| Compound | Space group | System | Method | Remark | Result |
|---|---|---|---|---|---|
| Y2Ga3Al3 | R-3m | - | optB86b-vdW | - | electronic density of states near the Fermi level (within about 0.4 eV) 0.361 states/eV per atom |
| zinc-blende BeSe | F-43m | Rh substituting for Be, 1 in 27 | LDA | doubtful: the moment doesn't fit the electron count, so bands are partly filled on this k-mesh | M_tot per cell 1.815 Bohr magnetons; maximum spin magnetic moment on a single atom 0.944 Bohr magnetons |
| (100)-oriented Ba3IrO7 surface | P4/mbm | film 3.9 angstroms in thickness | GGA-PBEsol | - | magnetization M 0.09 μ_B/atom |
| Sr8Bi4OF2 | I4/mmm | bismuth-site tin (14-fold site), 1 out of 8 | r²SCAN+D3(BJ) | - | substitution energy 1.63 eV |
| (110)-oriented AuSbTe surface | C2/c | film 4.2 angstroms in thickness | HSE | - | conduction band minimum below the vacuum level 3.77 eV |
| CaPb4S5 | I4/m | neutral S vacancy (next to 2 Ca and 4 Pb), 40-atom cell, from the pure elements | PET-OMat-S (machine-learned potential) | - | formation energy 2.83 eV |
| (11-20)-oriented AuAgCuIn surface | P3m1 | film 8.9 angstroms in thickness | GGA-PBEsol | doubtful | electronic density of states near the Fermi level (within about 0.2 eV) 0.386 states/eV per atom |
| Y8Te | P-62m | neutral Te interstitial, 27-atom cell | r²SCAN+D3(BJ)-ATM+SOC | - | electronic density of states near the Fermi level (within about 0.4 eV) 1.076 states/eV per atom |
| Mo2CuAl9 | P312 | neutral vacant molybdenum site (next to 12 Al), vs. pure elements, 36 atoms/cell | PET-MAD-S 1.6 (machine-learned potential) | - | formation energy 3.34 eV |
| Bi2Sb4Se3Te6 | Cm | atomically thin sheet, 1 monolayer | PBEsol+D3(BJ) | - | electron band mass 0.10 m₀ |
| Ba2AlTaO6 | Fm-3m | Ir substituting for Ta, 1 in 4 | HSE | - | calculated largest gap near E_F 2.387 eV; calculated electronic gap between occupied and empty levels 1.371 eV; M_tot per cell 2 Bohr magnetons; maximum spin magnetic moment on a single atom 1.155 Bohr magnetons |
| (001)-oriented ordered CoSn0.5Ge0.5 surface | P2_1/c | film 10.7 angstroms in thickness | GGA-PBEsol | - | magnetization M 0.11 μ_B/atom |
| ordered MoS1.5Te0.5 | C2/m | atomically thin sheet, 1 monolayer | LDA | - | electron band mass 0.57 m₀ |
| (11-20)-oriented Li2BaSrBi2 surface | P-3m1 | film 9.9 angstroms in thickness | r²SCAN | - | ionisation energy 3.42 eV |
| (010)-oriented SnGeSeTe surface | Cc | film 8.4 angstroms in thickness | HSE | - | conduction band minimum below the vacuum level 3.95 eV |
| CaSb7Te6 | R3m | large pair separation | GGA-PBEsol | - | pair interaction energy (negative = attractive) 1.791 eV |